According to DFT-PBEsol, BaCaRh2O8 in C2, #5 has a mean atomic volume of 15.0 Å³/atom.
According to hybrid DFT (HSE06), Ba3Mg2Cu2Sb4 in P-3m1 (remark: doubtful: the k-points may have missed a band edge, or a crossing of bands) has a conduction-band effective mass of 0.32 m0.
According to PET-MAD-S 1.6 (machine-learned potential), Sc9In3N2 in P-3m1, #164 has an E_f of -1.01 eV atom⁻¹.
At the PET-OMat-S (machine-learned potential) level, NaInTiF6 in P312, #149 shows a Voigt–Reuss–Hill shear modulus of 8.26 GPa, a Young's modulus (Voigt–Reuss–Hill average) of 22.00 GPa, an elastic constant C11 of 42.08 GPa, an elastic constant C12 of 24.13 GPa, an elastic constant C13 of 14.19 GPa and an elastic constant C33 of 22.77 GPa.
According to DD-RSH-CAM, krypton (Kr) in Fm-3m, #225 (under biaxial strain of +3% in the (111) plane, other dimensions fixed) has a calculated direct band gap of 12.63 eV. As measured, unstrained Kr (solid, Fm-3m) has a band gap of 11.61 eV.
According to HSE06+D3(BJ), C12H10Cl2CdN2O4 in P-1, #2 has a calculated band gap Eg of 3.87 eV.
According to MACE-MPA-0 (machine-learned potential), Ba6Bi3S2 in I4/mmm has a mean atomic volume of 46.0 Å³/atom.
At the DFT (LDA) level, YCrPd6 in P4/mmm (remark: not the ground state) shows a compression modulus of 181 GPa.
According to hybrid DFT (HSE06), RbTiBr3 in P63/mmc, #194 (biaxially strained by -1.6% in the (11-20) plane) (remark: doubtful: the k-mesh, or the interpolation on it, may be too coarse) has a net spin moment of 0.20 μB/atom.
According to rev-vdW-DF2, InGa3S4 in R3m, #160 has an E_f of -0.68 eV atom⁻¹.
At the DFT-PBEsol level, V6Cr2Mo3In in Immm shows a mean atomic volume of 13.7 Å³/atom.
According to TASK, Zn2SnSiO6 in R3, #146 (at the lattice parameters of Zn2SnGeO6) has a conduction-band effective mass of 0.29 m0.
According to r2SCAN+D3(BJ), C5H6N2O5 in P-1 (at 2 GPa) has a harmonic mean of the directional hole effective masses of 1.984 m0.
At the r2SCAN+rVV10 level, Nb2MoReSe8 in P3m1, #156 shows a D(E) averaged from about 0.4 eV below to about 0.4 eV above EF of 0.509 states/eV per atom.
According to SCAN, Ca2AlGaN2 in P4mm, #99 (at the lattice parameters of Ca2InGaN2) (remark: doubtful: the k-mesh, or the interpolation on it, may be too coarse) has a D(E) averaged from about 0.2 eV below to about 0.2 eV above EF of 0.136 states/eV per atom.
At the MACE-MPA-0 (machine-learned potential) level, hafnium orthosilicate (HfSiO4) in F-43m, #216 (uniaxial strain ∥ [110]: +1.2%) shows a strain-induced change in total energy of 0.649 meV per atom and a tension-positive uniaxial stress of 0.751 GPa.
According to HSE06+D3, C22Cl14 in C2/m (remark: doubtful: it relaxed to a cell whose proportions differ from the given one's by over 8%) has a calculated direct band gap of 2.592 eV.
According to DFT-PBEsol, silver aluminum disulfide (AgAlS2) in P-4m2, #115 has an E − E(I-42d ordering) of 33.62 meV per atom.
According to DFT-PBEsol, VCr7 in I4/mmm, #139 has a D(E) averaged from about 0.2 eV below to about 0.2 eV above EF of 0.599 states/eV per atom, a Voigt–Reuss–Hill shear modulus of 126.0 GPa, a Young's modulus (Voigt–Reuss–Hill average) of 327.5 GPa, an elastic constant C11 of 429.7 GPa, an elastic constant C12 of 241.0 GPa and an elastic constant C13 of 147.6 GPa.
According to SCAN+rVV10, Cs5AuO2Te in P4/mmm, #123 (uniaxial strain ∥ [001]: +0.75%) has a calculated direct band gap of 1.310 eV.
At the PBEsol+DMFT level, Hf3Co4Ga in P4/mmm, #123 shows a largest persistent d-electron local moment in the paramagnet of 0.332 μ_B, an instantaneous d-shell moment (maximum over sites) of 1.449 μ_B and a QP mass enhancement of 1.517.
At the MGGAC level, Be2Cd3Se2Te3 in R3m shows a harmonic mean of the directional hole effective masses of 0.419 m0.
According to DFT-PBEsol, Cu9NTe3 in Pm-3m, #221 has an E_f of 0.29 eV atom⁻¹.
At the PBE0-1/3 level, CaGeC2O6 in R-3 shows a calculated direct band gap of 6.437 eV and a median optical transition energy E_med of 10.88 eV.